Simulation summary

Calculations on a free-standing (111) film of 2 cation layers cut from polar orthorhombic (Pca21) HfO2 (polar axis c, with 4 H2O taken up on each face per 45 Å² cell) with HSE06 on r²SCAN+rVV10 geometries (remark: not checked against measurements; includes the effect of the field from its faces' net charge) yield a slab energy in excess of the bulk crystal and free H2O at 0 K, divided by the total area of both surfaces of -0.189 J/m^2 and an E − E_ref (ref.: bulk monoclinic P21/c with isolated H2O at 0 K) of -60.2 meV per cation.

With DFT (r2SCAN), we obtain for a native O interstitial next to the H interstitial in GaInO4Zn (#10) (cations ordered, energetically most favourable configuration at each charge) (remark: not checked against measurements) an algebraically smallest eigenvalue of Pij, the elastic dipole tensor, in the -1 charge state with EF at the valence-band edge (positive if the crystal expands) of 8.6 eV, an elastic dipole P_mid (intermediate eigenvalue, positive for outward expansion of the crystal), charge -1, EF = VBM of 16.9 eV and a maximum eigenvalue of the elastic dipole tensor Pij for q = -1 and EF = E_VBM (positive = expansive) of 19.2 eV.

With rev-vdW-DF2//r²SCAN+rVV10, we obtain for the reaction [C2H3O2]* + Ti(NMe2)4 → NMe2* + [C2H3O2]Ti(NMe2)3 (Ti(NMe2)4 = tetrakis(dimethylamido)titanium) at a full inhibitor layer of acetic acid (bound by AcOH + NH2* → C2H3O2* + NH3; 4.3 per nm²), less one molecule per cell, on a-Si3N4 with 4.3 NH2/nm² and 4.3 NH/nm² (supercell area of 1.16 nm²) (remark: not checked against measurements; its edge-sharing tetrahedra may be unusually reactive; one patch of a glass that a learned potential made; the slab has a lower form) an ETS − E(separated reactants) of 2.19 eV, an activation barrier relative to the adsorbed state of 2.89 eV, an adsorbed-product state energy with respect to the isolated reactants of -1.10 eV and an overall reaction energy, separated reactants to separated products of -0.72 eV.

Calculations on glide on (111) with slip vector 1/6[11-2] in CSi (#216) (glide set, free-hole concentration of 2×10²⁰ cm⁻³) with PBEsol on r²SCAN geometries (remark: not checked against measurements) yield an unstable stacking fault energy γ_usf with relaxation only normal to the slip plane of 2795 mJ/m² and a GSFE at full slip (normal relaxation only) of -5.4 mJ/m².